DFT results

Crystal & System & Method & Remark & Result \\
\hline
InGaZnO$_{4}$ (amorphous, surface OH: 6.9 nm⁻²) & band of the Si-H stretch of SiH2 bonded to two O (the higher in wavenumber of 2 such; one mode per cell) at the reacting site after the step O-H* + O-SiH3* → (O)2SiH2* + H2 (earlier: SiH3(NiPr2) binds at O-H and loses NiPr2 as HNiPr2), cell area 1.2 nm² & r2SCAN+rVV10 & one small patch, and a learned potential made the glass; the product may have lower forms & average bond length for the stretching mode 1.483 Å; Cartesian IFC between the bonded atoms in the bond direction 16.3 eV/Å² \\
otherwise H-terminated Si(110) & band of the Si-H stretch of SiH3 bonded to Si (one mode per cell) at the reacting site after the step Si2H6(g) → SiH3* + SiH3* (at two bonded surface atoms (bare Si and bare Ge)), cell area 1.3 nm² & rev-vdW-DF2 & the product may have lower forms & average bond length for the stretching mode 1.491 Å \\
bare monoclinic ZrO2(-111) & band of the antisymmetric C-H stretch of CH3 bonded to N (the higher in wavenumber of 2 such; one mode per cell) at the reacting site after the step SiMe3(NMe2) → SiMe3* + NMe2*, 1.3 nm² cell & PBEsol & the product may have lower forms & average bond length for the stretching mode 1.105 Å \\
NH$_{2}$/NH-terminated β-Si$_{3}$N$_{4}$(0001) (6.0 NH$_{2}$ nm⁻², 6.0 NH nm⁻²) & band of the C-C stretch of CH bonded to two C and Ru (the lower in wavenumber of 2 such; one mode per cell) at the reacting site after the step N-H* + RuCp2 → N-Ru(C5H5)* + CpH, cell area 1.5 nm² & PBEsol & the product may have lower forms & average bond length for the stretching mode 1.437 Å \\
SiO$_{2}$ (amorphous, surface OH: 4.1 nm⁻²) & band of the antisymmetric Si-O stretch of O bonded to two Si (the lower in wavenumber of 2 such; one mode per cell) at the reacting site after the step O-H* + O-SiMe2(NMe2)* → (O)2SiMe2* + HNMe2 (earlier: SiMe2(NMe2)2 binds at O-H and loses NMe2 as HNMe2), cell area 1.5 nm² & rev-vdW-DF2 & one small patch, and a learned potential made the glass; the product may have lower forms & average bond length for the stretching mode 1.662 Å \\
pristine m-WO$_{3}$(001) surface & band of the Mo-Cl stretch of Cl bonded to Mo (mixed with the W-O stretch of O bonded to Mo and W; one mode per cell) at the reacting site after the step MoO2Cl2 → MoO2Cl* + Cl*, cell area 1.1 nm² & rev-vdW-DF2 & the product may have lower forms & average bond length for the stretching mode 2.237 Å \\
hydroxyl-terminated monoclinic HfO$_{2}$(-111) with 2.3 terminal and 2.3 bridged OH per nm² & band of the antisymmetric Si-Cl stretch of Cl bonded to Hf and Si (mixed with the antisymmetric Hf-O stretch of O bonded to three Hf and Si; one mode per cell) at the reacting site after the step O-H* + Si2Cl6 → O-Si(SiCl3)Cl2* + HCl (SiCl3 = trichlorosilyl), cell area 1.3 nm² & PBEsol & the product may have lower forms & average bond length for the stretching mode 2.230 Å \\
rutile-phase SnO$_{2}$(110), clean & band of the Sn-O stretch of O bonded to Mo and two Sn (3 modes per cell) at the reacting site after the step MoO2Cl2 → MoO2Cl* + Cl*, cell area 1.3 nm² & rev-vdW-DF2 & the product may have lower forms & average bond length for the stretching mode 2.135 Å \\
4H-SiC(0001) surface with each topmost Si atom terminated by one OH group & band of the Si-O stretch of OH bonded to Si (the lower in wavenumber of 2 such; 11 modes per cell), cell area 1.0 nm² & rev-vdW-DF2 & an idealized termination & average bond length for the stretching mode 1.670 Å \\
O-covered W(110) (2×1, 0.5 ML, threefold hollows) & band of the W-O stretch of O bonded to Hf and three W (mixed with the Hf-O stretch of O bonded to Hf and three W; Hf-O stretch of O bonded to Hf and two W; the highest in wavenumber of 3 such; one mode per cell) at the reacting site after the step HfCl4 → HfCl3* + Cl*, cell area 1.1 nm² & r2SCAN+rVV10 & the product may have lower forms & average bond length for the stretching mode 2.121 Å; Cartesian IFC between the bonded atoms in the bond direction 5.6 eV/Å²; contribution of the assigned motion to the band 40 % \\
bare Mo(110) & band of the C-C stretch of C bonded to three C and Mo (mixed with the bend of CH bonded to two C and three Mo; one mode per cell) at the reacting site after the step Pt(MeCp)Me3 → Pt(MeCp)Me2* + Me*, 1.1 nm² cell & PBEsol & other bonds also changed, which the equation doesn't show; the product may have lower forms & average bond length for the stretching mode 1.501 Å \\
hydroxylated α-Al2O3(0001), with 15.3 bridging OH per nm² & band of the symmetric C-H stretch of CH2 bonded to two C (one mode per cell) at the reacting site after the step Ru(chd)(CO)3 → Ru(chd)(CO)2* + CO (chd = 1,3-cyclohexadiene), 1.4 nm² cell & PBEsol & the product may have lower forms & average bond length for the stretching mode 1.108 Å \\
bare Rh(111) & band of the symmetric Rh-Al stretch of Al bonded to two C and three Rh (mixed with the motion of the slab's own bonds; one mode per cell) at the reacting site after the step AlMe3 → AlMe2* + Me*, 1.0 nm² cell & rev-vdW-DF2 & the product may have lower forms & average bond length for the stretching mode 2.447 Å \\
Si0.5Ge0.5(100), with OH on each dimer's Si and H on its Ge, on alternate sides of the row & band of the symmetric C-H stretch of CH3 bonded to Si (3 modes per cell) at the reacting site after the step O-H* + SiMe3(NMe2) → O-SiMe3* + HNMe2, 1.2 nm² cell & rev-vdW-DF2 & one random arrangement of the alloy; the product may have lower forms & average bond length for the stretching mode 1.104 Å \\
Ru(0001) with 0.25 ML of O in hcp hollows, (2×2) & band of the Hf-N stretch of N bonded to two C and Hf (mixed with the rock of CH3 bonded to N; the higher in wavenumber of 2 such; one mode per cell) at the reacting site after the step Hf(NMe2)4 → Hf(NMe2)3* + NMe2*, cell area 1.0 nm² & rev-vdW-DF2 & the product may have lower forms & average bond length for the stretching mode 2.066 Å \\
Ge(111) with each topmost Ge atom capped by a single H & band of the symmetric C-H stretch of CH3 bonded to N (6 modes per cell) at the reacting site after the step Ge-H* + Hf(NMe2)4 → Ge-Hf(NMe2)3* + HNMe2, cell area 1.2 nm² & r2SCAN+rVV10 & the product may have lower forms & average bond length for the stretching mode 1.100 Å; Cartesian IFC between the bonded atoms in the bond direction 27.7 eV/Å² \\
clean (111) surface of silver & band of the symmetric N-C stretch of CH3 bonded to N (one mode per cell) at the reacting site after the step SiMe3(NMe2) → SiMe3* + NMe2*, cell area 1.2 nm² & r2SCAN+rVV10 & the product may have lower forms & average bond length for the stretching mode 1.457 Å; Cartesian IFC between the bonded atoms in the bond direction 19.0 eV/Å² \\
hydroxylated hexagonal La$_{2}$O$_{3}$(0001) with 10.0 × 10¹⁴ OH per cm² & band of the antisymmetric La-O stretch of OH bonded to three La (mixed with the bend of OH bonded to three La; 2 modes per cell) at the reacting site after the step O-H* + MoO2Cl2 → O-MoO2Cl* + HCl, cell area 1.2 nm² & rev-vdW-DF2 & one of several forms of this termination; the product may have lower forms & average bond length for the stretching mode 2.471 Å \\
bare InP(110) & band of the In-N stretch of N bonded to two C and In (mixed with the skeletal bend at N bonded to two C and In; one mode per cell) at the reacting site after the step SiMe3(NMe2) → SiMe3* + NMe2*, 1.5 nm² cell & PBEsol & the product may have lower forms & average bond length for the stretching mode 2.084 Å \\